First-principles data

According to DFT-r2SCAN, orthorhombic Rb₂Na₄AsP in Pmm2 has an average volume per atom of 30.9 A^3/atom. At the DFT-r2SCAN level, the orthorhombic Ca₃InGa (001) surface in Cmcm (thickness t = 7.9 Å) shows a vacuum work function of 3.22 eV.